DFT results

Br3 Ir1 Te6 (R-3c) by r2SCAN+rVV10 => Ir–Te nearest-neighbor distance 2.68 Å, Te–Br nearest-neighbor distance 2.93 Å
Pd2GeO6 (C2/m) by r2SCAN+rVV10 => electron band mass 1.10 m0